Simulation summary

Q: What does DFT (r2SCAN) give for W substituting for Si at the (113) twin boundary in C54 TiSi2 (substituting for Si 2.1 Å from the boundary plane, one solute atom per 0.72 nm², with a the shortest axis and c the longest) (remark: not checked against measurements)?
A: The segregation energy from a substitutional site in bulk TiSi2 (negative if bound) is -0.56 eV.

Q: What does RPBE give for Ti substituting for Si at the coincidence interface of C54 TiSi2(001) with Si-terminated 3C-SiC(111) (1 antisite/0.59 nm², supercell matching 3:7 surface cells, rotation θ = 10.7°, ε(SiC) = 1.6%, 1%, with a < b < c) (remark: not checked against measurements; an idealized interface, with no sites tried inside the SiC)?
A: The segregation energy from a substitutional site in bulk TiSi2 (negative if bound) (most stable site) is -2.00 eV.